{"formula": "beta-Si3N4", "case": "H_i-Mg_Si, charge 0, spin 1/2, about Cs symmetry, nucleus: Si with 4 N at 1.73 to 1.74 Å, 3.33 Å from the atom with the most spin, mean of 2 alike", "xc": "r²SCAN on HSE06 geometries", "net spin within the atom's Voronoi cell [electrons]": 0.001}
{"formula": "reduced-density amorphous InGaZnO4 (ρ = 5.24 g cm⁻³)", "case": "O atom (bonded to 1 In, 1 Ga and 1 Zn; 2.94 Å from the defect) at an O vacancy (charge +2; the missing O was bonded to 1 In and 2 Ga; nearest metals Ga at 1.9 Å, Ga at 2.0 Å, In at 2.6 Å, In at 3.0 Å and Zn at 3.5 Å)", "xc": "LAK on r²SCAN geometries", "remark": "such values missed their lab check; a learned potential made the glass", "NQCC C_Q for ¹⁷O [MHz]": 5.71}